DFT results

Ca2CoNi3Si4 (P-4m2); r2SCAN (remark: the magnetic order is undecided); maximum on-site magnetic moment: 0.89 Bohr magnetons; magnetization: 0.07 T; modulus of the electron spin polarization P(EF): 9 %; ferromagnetic stabilization energy relative to the lowest competing magnetic order: 3 meV per magnetic atom